Computed values

Compound	Symmetry	Case	Functional	Remark	Highest phonon wavenumber at q = 0 (without LO–TO splitting) [cm-1]
rhombohedral Pb7STe6	No. 166	-	MACE-MPA-0 (machine-learned potential)	without LO-TO splitting	202
rhombohedral LuAgSSe	No. 166	+3% biaxial strain in the (11-20) plane	PBEsol	without LO-TO splitting	306
Li3Tl	Fm-3m	at 3 GPa	PET-OMAD-S (machine-learned potential)	without LO-TO splitting	383
monoclinic Cs2LaBiTe4	No. 10	-	PBEsol	without LO-TO splitting	137
tetragonal YGe2TaO8	No. 82	-	r²SCAN	without LO-TO splitting	802
Sr2IrH5	I4mm	-	MACE-MPA-0 (machine-learned potential)	without LO-TO splitting	1845
rhombohedral AgNaSn2F6	No. 146	-	PBEsol	without LO-TO splitting	417
Hf2RuCu	Fm-3m	-1.6% uniaxial strain along [110]	r²SCAN	without LO-TO splitting	167